formula; system; theory; remark; result
amorphous GaZnO_x (Ga/Zn = 2/1); "Ga atom (bonded to 5 O; 3.50 Å from the defect) at an O vacancy (charge 0; the missing O was bonded to 2 Ga and 1 Zn; nearest metals Ga at 1.4 Å, Zn at 1.7 Å, Ga at 1.8 Å, Zn at 3.3 Å and Ga at 3.5 Å)"; r2SCAN meta-GGA; "such values missed their lab check; a learned potential made the glass"; "quadrupole coupling C_Q of ⁷¹Ga 16.7 MHz; field-gradient asymmetry η 0.59"
amorphous GaZnO_x (Ga/Zn = 1/2); "Ga atom (with a share of the trapped electrons; neighbours O at 1.86, 1.87 and 1.89 Å; nearest metal Ga at 2.62 Å; 1.69 Å from the defect) at an O vacancy (charge 0; the missing O was bonded to 3 Ga and 1 Zn; nearest metals Ga at 1.6 Å, Ga at 1.7 Å, Ga at 2.1 Å, Zn at 2.4 Å and Ga at 3.1 Å)"; LAK on r²SCAN geometries; "such values missed their lab check; a learned potential made the glass"; "quadrupole coupling C_Q of ⁷¹Ga 9.5 MHz; field-gradient asymmetry η 0.67"
amorphous In-Ga oxide (In:Ga = 1:2); "Ga atom (bonded to 4 O; 3.65 Å from the defect) at interstitial H (charge +1; as a hydroxyl; nearest metals Ga at 2.4 Å, Ga at 2.4 Å, Ga at 3.0 Å, Ga at 3.1 Å and In at 3.4 Å)"; LAK on r²SCAN geometries; "such values missed their lab check; a learned potential made the glass"; quadrupole coupling C_Q of ⁷¹Ga -17.5 MHz
amorphous GaZnO_x (Ga/Zn = 5/1); "Ga atom (bonded to 5 O; 3.42 Å from the defect) at interstitial H (charge -1; as a hydroxyl; nearest metals Ga at 2.3 Å, Zn at 2.4 Å, Ga at 2.6 Å, Ga at 3.1 Å and Zn at 3.2 Å)"; LAK on r²SCAN geometries; "such values missed their lab check; a learned potential made the glass; metals trap two of the electrons"; quadrupole coupling C_Q of ⁷¹Ga -26.7 MHz